1. Fe2Pd5 (#15), (001) surface, film thickness 10.5 Å: DFT-HSE06 (remark: doubtful: it includes the strain energy of another functional's geometry) γ_surf 1.58 J/m2